DFT results

Rb$_3$BiNp$_2$O$_9$ [P$\bar{3}$m1]
functional: r²SCAN
net magnetic moment μ: 0.00 μ_B/atom

Ba3Ca13 [Amm2]
functional: r²SCAN
net magnetic moment μ: 0.04 μ_B/atom

CoNiPt [P2$_1$/m]
functional: r²SCAN
net magnetic moment μ: 1.04 μ_B/atom

K2PuHfTe4 [P2/m]
functional: r²SCAN+rVV10
net magnetic moment μ: 0.75 μ_B/atom

La$_2$CoAgC [P4/mmm]
functional: r²SCAN
net magnetic moment μ: 0.00 μ_B/atom

Ti$_8$PdSi$_2$Sb$_4$ [I$\bar{4}$2m]
functional: r²SCAN
net magnetic moment μ: 0.00 μ_B/atom

CaScAs [P4/nmm]
functional: r²SCAN
net magnetic moment μ: 0.00 μ_B/atom

Sc$_5$Hf [C2/m]
functional: r²SCAN
net magnetic moment μ: 0.00 μ_B/atom

Ni6AlSn [P4/mmm]
functional: r²SCAN
net magnetic moment μ: 0.00 μ_B/atom

Na$_2$CoHfF$_8$ [Cmmm]
functional: r²SCAN+U
net magnetic moment μ: 0.25 μ_B/atom

Sc$_3$RhAg [Cmcm]
functional: r²SCAN
net magnetic moment μ: 0.26 μ_B/atom

Hf$_2$MnCu [P4/mmm]
functional: r²SCAN
net magnetic moment μ: 0.48 μ_B/atom